- V6Ga2C(101) (space group I4/mmm), 17.6 Å thin film: SevenNet-l3i5 (machine-learned potential) surface energy σ 1.97 J/m²